Simulation summary

Formula & Space group & System & Method & Result \\
\hline
rhombohedral CoIr$_2$Zr$_4$ & R$\bar{3}$m & biaxially strained by -1% in the (0001) plane & PBEsol & total magnetic moment per atom 0.13 Bohr magnetons per atom \\
orthorhombic Pd$_2$Nb & Immm & - & r²SCAN-L & average DOS within approximately ±0.2 eV of the Fermi level 0.624 states/eV per atom; avg. Fermi velocity v$_F$ 5.398 10⁵ m/s \\